Calculated properties

reaction Ru(CH2CHCHCH2)(PhEt)* → Ru(CH2CHCHCH2)* + PhEt* on Ru(10-15) precovered with 5.9 CO per nm², 1.69 nm² cell, PhEt: ethylbenzene; optB88-vdW//rev-vdW-DF2 (remark: the same calculation in rev-vdW-DF2 missed its lab check on clean surfaces' barriers; the clean surface's value is doubtful; the saddle is mainly another motion than the bond's breaking; the top lies below the separated reactants or products); E_TS(covered) − E_TS(clean), both relative to the gas phase: 0.25 eV
dissociation of adsorbed O2 into 2 adsorbed O on Ir(111) precovered with 2.5 N,N'-dimethylacetamidinate per nm², 1.61 nm² cell, Me-amd: N,N'-dimethylacetamidinate; RPBE//rev-vdW-DF2 (remark: the clean surface's cell may differ in width); E_TS(covered) − E_TS(clean), both relative to the gas phase: -0.38 eV
reaction Rh(acac)(cod)* → Rh(cyclo[CH2CH2CHCHCH2CHCHCH])(acac)* + H* on Rh(211) precovered with 11.2 B per nm², 1.78 nm² cell, acac: acetylacetonate, cod: 1,5-cyclooctadiene; RPBE//rev-vdW-DF2 (remark: the barrier may be far too high, as the path may not begin at the reactant's lowest pose; the clean surface was searched harder than the layer; it binds differently on the clean surface); E_TS(covered) − E_TS(clean), both relative to the gas phase: 1.25 eV
reaction HCOOH* → HCO* + OH* on Mo(110) precovered with 1.1 PhMe per nm², in-plane cell area 1.75 nm²; rev-vdW-DF2 (remark: this method missed its lab check on clean surfaces' barriers; the clean surface's cell may differ in width); E_TS(covered) − E_TS(clean), both relative to the gas phase: 0.08 eV
the reaction dmap* → CH3N(CH3)CH2C(CH3)O* + H* on Al/Ni-terminated NiAl(110) precovered with 2.4 dmap per nm², 1.64 nm² cell, dmap: 1-dimethylamino-2-propoxide; optB88-vdW//rev-vdW-DF2 (remark: the same calculation in rev-vdW-DF2 missed its lab check on clean surfaces' barriers; the layer has a lower arrangement that the search missed; the layer rearranges into a higher form than its reference, and a lower one may exist; it binds differently on the clean surface; the clean surface's cell may differ in width); E_TS(covered) − E_TS(clean), both relative to the gas phase: 0.79 eV
reaction SiH3N(CH3)2* → N(CH3)2* + SiH3* on Si-terminated C54-TiSi2(111) precovered with 8.8 Si per nm², in-plane cell area 1.36 nm²; r²SCAN+rVV10//rev-vdW-DF2 (remark: the same calculation in rev-vdW-DF2 missed its lab check on clean surfaces' barriers; it binds differently on the clean surface; the clean surface's value is doubtful); E_TS(covered) − E_TS(clean), both relative to the gas phase: 0.34 eV
N(CH3)2(a) → CH3NCH2(a) + H(a) on Al-terminated Al3Ti(110) predosed to a coverage of 11.4 C atoms/nm², in-plane cell area 1.4 nm²; r²SCAN+rVV10//rev-vdW-DF2 (remark: the same calculation in rev-vdW-DF2 missed its lab check on clean surfaces' barriers; the barrier may be too high, as the path starts above the reactants' lowest state; the surface itself rearranges; may include a further rebuilding of the surface); E_TS(covered) − E_TS(clean), both relative to the gas phase: -1.32 eV
the reaction CO* → C* + O* on Si-terminated NbSi2(10-12) precovered with 11.7 O per nm², 1.53 nm² cell; r²SCAN+rVV10//rev-vdW-DF2 (remark: the same calculation in rev-vdW-DF2 missed its lab check on clean surfaces' barriers; the layer has a lower arrangement that the search missed; the surface itself rearranges; may include a further rebuilding of the surface); E_TS(covered) − E_TS(clean), both relative to the gas phase: -1.00 eV
bromine transfer to the surface (MoBr4* → MoBr3* + Br*) on tetragonal MoSi2(112) with Si termination and an initial Br adatom density of 6.5 nm⁻², in-plane cell area 1.24 nm²; rev-vdW-DF2 (remark: this method missed its lab check on clean surfaces' barriers; the layer has a lower arrangement that the search missed; the saddle has no imaginary mode on a rigid slab; the surface itself rearranges; the layer rearranges into a higher form than its reference, and a lower one may exist; getting through the layer probably has a higher barrier; it binds differently on the clean surface); E_TS(covered) − E_TS(clean), both relative to the gas phase: 3.90 eV
the reaction Sc(N(CH3)2)3* → Sc(CH3NCH2)(N(CH3)2)2* + H* on Al/Sc-terminated Al3Sc(111) precovered with 6.9 CH3 per nm², 2.03 nm² cell; r²SCAN+rVV10//rev-vdW-DF2 (remark: the same calculation in rev-vdW-DF2 missed its lab check on clean surfaces' barriers; it binds differently on the clean surface); E_TS(covered) − E_TS(clean), both relative to the gas phase: 2.24 eV
reaction Co(tmeda)Cl2* → CoCl2* + tmeda* on Si-terminated CoSi2(111) precovered with 16.1 Si per nm², 1.49 nm² cell, tmeda: tetramethylethylenediamine; optB88-vdW//rev-vdW-DF2 (remark: the same calculation in rev-vdW-DF2 missed its lab check on clean surfaces' barriers; the clean surface was searched harder than the layer; only an estimate, as no saddle converged; a reactant or product has no intact minimum); E_TS(covered) − E_TS(clean), both relative to the gas phase: 0.21 eV
SiHCl3* decomposition to SiCl3* + H* over Co/Si-terminated CoSi(100) with 13.7 atoms/nm² of predeposited silicon, in-plane cell area 1.17 nm²; rev-vdW-DF2 (remark: this method missed its lab check on clean surfaces' barriers; it binds differently on the clean surface; the clean surface's value is doubtful); E_TS(covered) − E_TS(clean), both relative to the gas phase: 1.41 eV
reaction Ru(CO)4* → Ru(CO)3* + CO* on Ru/Si-terminated CsCl-type RuSi(110) precovered with 5.1 Cl per nm², in-plane cell area 0.97 nm²; rev-vdW-DF2 (remark: this method missed its lab check on clean surfaces' barriers; the barrier may be too high, as the path starts above the reactants' lowest state; the saddle has no imaginary mode on a rigid slab; the layer rearranges into a higher form than its reference, and a lower one may exist; the clean surface's value is doubtful); E_TS(covered) − E_TS(clean), both relative to the gas phase: 0.65 eV
dissociation of adsorbed SiCl4 into SiCl3* and Cl* on Ni-terminated δ-Ni2Si(100) (lattice parameters b < a < c) bearing 13.4 Si atoms per nm², in-plane cell area 1.05 nm²; RPBE//rev-vdW-DF2 (remark: the saddle is mainly another motion than the bond's breaking; it binds differently on the clean surface; the clean surface's value is doubtful); E_TS(covered) − E_TS(clean), both relative to the gas phase: 0.47 eV
reaction Cu(hfac)(vtms)* → Cu(vtms)* + hfac* on Al-terminated θ-CuAl2(001) precovered with 1.6 CH3CH(CH2)CH3 per nm², 1.83 nm² cell, hfac: hexafluoroacetylacetonate, vtms: vinyltrimethylsilane, SiC5H12; optB88-vdW//rev-vdW-DF2 (remark: the same calculation in rev-vdW-DF2 missed its lab check on clean surfaces' barriers; the layer has a lower arrangement that the search missed; the clean surface's value is doubtful); E_TS(covered) − E_TS(clean), both relative to the gas phase: -0.30 eV
SiH3N(CH3)2(ad) → SiH2N(CH3)2(ad) + H(ad) on Ni/Si-terminated NiSi(111) precovered with 6.9 × 10¹⁴ Cl atoms/cm², in-plane cell area 1.16 nm²; rev-vdW-DF2 (remark: this method missed its lab check on clean surfaces' barriers; the surface itself rearranges; the layer rearranges into a higher form than its reference, and a lower one may exist; the clean surface's value is doubtful; it binds differently on the clean surface); E_TS(covered) − E_TS(clean), both relative to the gas phase: 1.38 eV
the reaction MoOCl4* → MoCl4* + O* on Si-terminated Mo3Si(110) precovered with 8.9 Si per nm², 1.35 nm² cell; optB88-vdW//rev-vdW-DF2 (remark: the same calculation in rev-vdW-DF2 missed its lab check on clean surfaces' barriers; the surface itself rearranges; only an estimate, as no saddle converged; it binds differently on the clean surface); E_TS(covered) − E_TS(clean), both relative to the gas phase: 2.15 eV
reaction Ni(CH2CHCH2)(Cp)* → Ni(CH2CHCH)(Cp)* + H* on Si-terminated NiSi2(111) precovered with 5.2 CH2CHCH2 per nm², in-plane cell area 1.15 nm²; RPBE//rev-vdW-DF2 (remark: the layer has a lower arrangement that the search missed; the surface itself rearranges; counts from the reactant's rearranged layer; the top may be too high, as its layer is in a higher form than the reactant's; the search may have missed a lower arrangement of the layer; it binds differently on the clean surface); E_TS(covered) − E_TS(clean), both relative to the gas phase: 2.40 eV
the reaction CO2* → CO* + O* on Al-terminated RuAl(100) precovered with 11.2 CO per nm², 1.07 nm² cell; RPBE//rev-vdW-DF2 (remark: the layer rearranges into a higher form than its reference, and a lower one may exist; it binds differently on the clean surface); E_TS(covered) − E_TS(clean), both relative to the gas phase: 2.44 eV